Computed values

Y6GeP2S3 [C2/m, no. 12] by r²SCAN => small-sphere absorption in water over the 400–700 nm range 14 μm²/μm³, small-sphere absorption in water over the 700–1350 nm range 17 μm²/μm³
Sr12MgAu5 [Immm, no. 71] by r²SCAN => closest Au–Au contact distance 2.96 Å, minimum strontium–gold bond distance d_min 3.14 Å, minimum strontium–magnesium bond distance d_min 3.80 Å
HfPt6Ga [P4/mmm, no. 123] by r²SCAN => ΔH_f -0.8 eV/atom
Cs2RbAs [P63/mmc] by r2SCAN+rVV10 => basal-plane hole effective mass 1.9 mₑ, hole effective mass along c 1.7 mₑ
NaBaAs2 [Pnma, no. 62] by r2SCAN+rVV10 => plasma energy 3.87 eV, root-mean-square Fermi velocity 8.26 ×10⁵ m/s, product of resistivity and mean free path 33.3 ×10⁻¹⁶ Ω m², ħω_p,min 0.76 eV, largest principal value of ω_p 6.59 eV, resistivity–mean free path product along the best axis 12.4 ×10⁻¹⁶ Ω m²
HfCrGe [I4/mmm] by r²SCAN => optical dielectric constant (real part, 633 nm) 1.2, imaginary part of the dielectric function at 633 nm 21
BaAgZnIn2 [Imm2] by r²SCAN => DOS at the Fermi level 0.62 per eV per atom
Zr2NbIn [P4/mmm] by r²SCAN => imaginary part of the interband dielectric function at 3 eV 20, imaginary part of the interband dielectric function at 5 eV 11
Mg5NiPd2In2 [P4/mbm, no. 127] by r²SCAN => magnitude of the In quadrupole coupling constant 96.9 MHz, frequency of the uppermost In NQR line 15.9 MHz
Ca3Fe2Ga2O10 [Pc, no. 7] by r2SCAN+U => hole effective mass along the b axis 0.92 mₑ, a-axis hole mass m_h,a 1.1 mₑ, out-of-plane hole effective mass (⊥ ab) 3.0 mₑ
ScTiSi [P-62m] by r²SCAN => minimum titanium–silicon bond distance d_min 2.58 Å, minimum scandium–silicon bond distance d_min 2.84 Å
CaAtCl [C2/m, no. 12] by r2SCAN+rVV10 shifted to the HSE06 gap => E_onset (direct absorption, α = 1/μm) 4.61 eV, calculated offset of the absorption onset above the band gap 0.18 eV, E_onset (direct absorption, α = 10/μm) 4.93 eV, direct absorption coefficient at 589 nm 0.00 per μm, maximum theoretical PV efficiency for a 0.5-micrometer-thick absorber (direct absorption only) 0.0 %
YNiF6 [P-1, no. 2] by r2SCAN+U => second-order elastic constant C45 -11.1 GPa, second-order elastic constant C46 23.3 GPa, second-order elastic constant C56 -19.4 GPa
Ca2Zn7Ga [P-4m2, no. 115] by r²SCAN => reflectance at 450 nm 61 %, reflectance at 550 nm 74 %, reflectance at 633 nm 71 %, reflectance at 650 nm 72 %
La2MnIr3As4 [P-4m2, no. 115], 193Ir Mössbauer spectrum by r²SCAN => mean IS (vs. metallic Ir) -0.24 mm/s
Zr3C2 [C2/m, no. 12] by r²SCAN => imaginary part of the interband dielectric function at 0.5 eV 19, imaginary part of the interband dielectric function at 0.75 eV 20, imaginary part of the interband dielectric function at 1 eV 22, imaginary part of the interband dielectric function at 1.25 eV 20, imaginary part of the interband dielectric function at 1.5 eV 17, imaginary part of the interband dielectric function at 2 eV 14